Calculated properties

Within r²SCAN on r²SCAN+rVV10 geometries, a surface Ir atom (bonded to 9 Ir, and to Ga of the adsorbate; level with the adsorbate-free surface's top heavy atom; one of 3 alike) beside reacted GaEt3 (split into C2H5Ga (on Ir) and 2 × C2H5 (on Ir)) on bare Ir(111) slab (coverage 0.98 × 10¹⁴ cm⁻²) (remark: other products may be lower) is found to have a ground-state QTAIM charge of Ir of -0.21 e and an atoms-in-molecules (AIM) charge on Ir with the core vacancy present and its charge counted of -0.35 e. A pair made of Hf-site Si and a missing O atom in monoclinic HfO$_2$ (P2$_1$/c) (3-fold Hf-coordinated O site, mean distance 2.08 Å, total magnetic moment 0 μB for q = +2 and 1 μB for q = +1) was studied in DD-r²SCAN (remark: one charge is never the lowest (negative U); such values missed their lab check), where its E$_{em}$ for electron capture at q = +2 (vertical, if radiative) equals 0.52 eV and its vertical photoionization energy for electron emission from charge state +1 equals 3.37 eV. The etch step SF6(g) → 4 F (each on 1 Si) + SF2 (on 1 C) (SF6 breaking its S-F bond) on bare 4H-SiC(11-20) (1.07 nm² cell) was studied in transition-state theory on RPBE//r²SCAN+rVV10 (remark: not checked against measurements; a spin crossing wasn't calculated), where its log10 r (r in s⁻¹ per free site) from the gas phase at 1 Torr, 25 °C equals -5.0, its log10 r (r in s⁻¹ per free site) from the gas phase at 1 Torr, 250 °C equals -1.6 and its log10 r (r in s⁻¹ per free site) from the gas phase at 1 Torr, 600 °C equals 0.5. the two-HF pathway for Si–N cleavage of the silicon nitride model cluster Si(NH$_2$)(OH)$_2$-NH$_2$ in water (associative route in 1 M pre-associated etchant with 3 extra explicit solvent waters) was studied in PBE0-D3(BJ)/SMD//B3LYP-D4 (remark: this method missed its lab check; ωB97M-V's Si-N barriers are far below those from measured etch rates), where its maximum Gibbs energy rise from the reactants or any minimum to a later transition state at 25 °C equals 42.7 kJ mol⁻¹ and its log10 of the reaction rate per bond in 1/s from the Eyring equation at 25 °C with the preassociated etchant complex at 1 M equals 5.3. interstitial hydrogen in amorphous indium gallium zinc oxide (In:Ga:Zn = 1:1:4) (number of atoms: 156, sample index: 5, Fermi level: CBM, reference: ½H$_2$) was studied in HSE06 (relaxed in HSE06) (remark: a learned potential made the glass; the activation energy is too high, to judge by measurements), where its combined formation (lowest) and long-range migration energy, E$_f$ + E$_b$, in the +1 charge state equals 0.39 eV. A Zn atom (neighbours O at 1.85, 1.87 and 2.10 Å; nearest metal Zn at 2.64 Å; 2.03 Å from the defect) at an O vacancy with one H 3.5 Å away (charge 0; as H on metal; the missing O was bonded to 1 Ga and 3 Zn; the metals nearest to the vacant site are Zn at 1.6 Å, Zn at 2.0 Å, Zn at 2.0 Å, Zn at 2.2 Å and Zn at 3.2 Å) in amorphous In-Ga-Zn oxide (In:Ga:Zn = 2:1:3) was studied in HSE06 on r²SCAN geometries (remark: a learned potential made the glass; this form is never the stable one in HSE06), where its s-projected atomic spin population (PAW sphere) equals 0.011 electrons, its p contribution to the atom's net spin in its projector augmented-wave (PAW) sphere equals 0.025 electrons and its l = 2 spin population in the atom's PAW augmentation sphere equals 0.016 electrons. Within r²SCAN+rVV10, Br on S's site in 3R-MoS2 (R3m) (on the 3a site with 3 Mo neighbours at a mean 2.40 Å) is found to have a QTAIM charge of the Br atom with the defect in the +1 charge state of -0.34 e, a QTAIM charge of the Br atom with the defect in the 0 charge state of -0.39 e and a QTAIM charge of the Br atom with the defect in the -1 charge state of -0.44 e. H on O's site in monoclinic ZrO2 (P21/c) (threefold O site, charge -1, no free-carrier scattering, 1e20 defects/cm³) was studied in HSE06 (partly with r²SCAN force constants) + T-matrix and Boltzmann transport (remark: the same calculation in r2SCAN missed its lab check on dopants that give free carriers; the defect's scattering is probably a little low; the change in the bonds probably reaches beyond the atoms calculated; the host's anharmonic force constants fit less well than usual), where its average phonon-defect scattering rate at 1.5 THz due to force-constant changes only equals 2.7 ns⁻¹, its average phonon-defect scattering rate at 2 THz due to force-constant changes only equals 12 ns⁻¹, its average phonon-defect scattering rate at 3 THz due to force-constant changes only equals 86 ns⁻¹, its average phonon-defect scattering rate at 4 THz due to force-constant changes only equals 98 ns⁻¹, its average phonon-defect scattering rate at 6 THz due to force-constant changes only equals 100 ns⁻¹ and its average phonon-defect scattering rate at 8 THz due to force-constant changes only equals 120 ns⁻¹. Within optB88-vdW on rev-vdW-DF2 geometries, an ordered monolayer of the carboxylic acid C7HF5O2 (R-COOH → RCOO* + ½ H2, R = pentafluorophenyl) on adsorbate-free Ni(111) surface (molecular coverage 3.21 nm⁻², 2 per periodic cell) (remark: not checked against measurements) is found to have a monolayer formation energy per molecule from the uncoated substrate and the vapor (negative values favorable) of -1.55 eV. One impact of a neutral 25 eV Ar atom on (100) face of TiN with no adsorbed species (normal incidence, impact line 1.08 Å from a top N atom and 1.12 Å from a Ti atom 0.2 Å below the top, slab at 0 K, at peak force on the projectile) was studied in RPBE on r²SCAN geometries (remark: not checked against measurements; one trajectory, not a mean), where its P.E. w.r.t. the resting slab and a non-interacting projectile equals 14.45 eV. Within HSE06-D3(BJ)//r²SCAN+rVV10, the etch step *Al + *OH + HCl(g) → *Al-Cl + H2O(g) (HCl turning OH into H2O) on hydroxylated (0001) surface of α-Al$_2$O$_3$, with terminal and bridging OH at 5.1 and 5.1 nm⁻² respectively (periodic slab with a lateral area of 1.37 nm²) is found to have a calculated band gap of the thin slab before the reaction step, including surface states of 6.73 eV, a slab HOMO energy vs. vacuum before the reaction step of -8.36 eV, an E$_{LUMO}$ − E$_{vac}$ of the slab before reaction of -1.63 eV, a calculated band gap E$_g$ of the thin slab after reaction (surface states included, any gas-phase product removed) of 6.75 eV, a highest occupied eigenvalue of the reacted slab, referenced to the vacuum level, with no gas-phase products present of -8.58 eV and a vacuum-referenced energy of the slab's lowest unoccupied state after reaction and desorption of any volatile product of -1.82 eV. The band of the N-H stretch of hydrogen-bonded NH2 bonded to Mo (one mode per cell) at the reacting site after the step O-MoOCl3* + NH3 → O-MoOCl2(NH2)* + HCl (earlier: MoOCl4 binds at O-H and loses Cl as HCl) on α-cristobalite SiO2(101) with 4.9 single silanols per nm² (1.6 nm² cell) was studied in rev-vdW-DF2 (remark: the product may have lower forms), where its mean internuclear distance r of the bonds taking part in the stretch equals 1.036 angstrom. Within r2SCAN, an Ir atom inserted into amorphous GeS$_2$ (for q = 0, averaged over cells with only the lowest-energy site of each counted) (remark: not checked against measurements; a learned potential made the glass; the guest binds to a flaw of the glass in some cells) is found to have an E$_{sol}$ vs. bulk Ir of -0.09 eV and a solution energy relative to a free Ir atom of -7.19 eV. Zn-Zr co-doped wurtzite AlN with 16.7% Zn and 16.7% Zr on the cation sites ((0001)-oriented film at 0% biaxial strain, single Al$_{32}$Zn$_8$Zr$_8$N$_{48}$ special quasirandom structure, lowest unconstrained polarization-switching path found for 48 formula units) was studied in PBEsol (remark: not checked against measurements), where its ΔE$_{sw}$ (switching barrier) equals 68.9 meV per formula unit. Within ωB97X-D3(BJ), the protolytic elimination of HI from Ti(CH$_3$O)$_2$I$_2$ + CH$_3$OH to form Ti(CH$_3$O)$_3$I in the gas phase is found to have a Ti–O internuclear separation for the new bond in the first-listed product of 1.77 angstrom, a Mayer bond order between the newly bonded Ti and O atoms in the first product of 1.05, a Hirshfeld charge of Ti in the first product of 0.55 e, a new H–I bond length in the second product of 1.61 angstrom and a Mayer bond order of the new H-I bond in the second product of 0.99. Within RPBE, O on Se's site next to a vacancy of W in 2H-WSe2 (P63/mmc) (2H polytype, at the measured lattice, charge -2, C1 but nearly Cs symmetry, local vibrational mode: the 2nd highest of 3, an asymmetric W-O-W stretch) (remark: the ground state's spin is unsure) is found to have a harmonic vibrational frequency (72-site supercell, single k-point) of 451 cm⁻¹.